{"formula": "fluorinated monoclinic HfO2(-111), with 18.3 F per nm²", "case": "surface F atom (bonded to Hf; 0.5 Å below the adsorbate-free surface's top heavy atom) beside intact adsorbed H2O2, coverage 0.76 per nm²", "xc": "r2SCAN ΔSCF on r2SCAN+rVV10 geometries", "remark": "its lab check passed, but had no case like this; the surface is metastable, as it has a lower form; a bond of the surface opens", "core-level F 1s binding energy (from the vacuum level of the adsorbate-free surface, calibrated to one measured line) [eV]": 691.16}